Simulation summary

tetraarsenic triselenide [R3̄m], sulfur incorporated on the selenium sublattice (S_Se) (6-fold site), 1 in 21 / LDA / computed gap between filled and empty levels 0.000 eV
AgCuSnTe₃ [P2₁/m], neutral copper on the tellurium site (Cu_Te) (next to 3 Ag, 2 Sn and 1 Te), 24-atom cell / r²SCAN (remark: doubtful: the cells may differ in a second way, such as a distortion that only some of them made, so their differences needn't come from the stated change) / density of states within about 0.4 eV of the Fermi level 0.414 states/eV per atom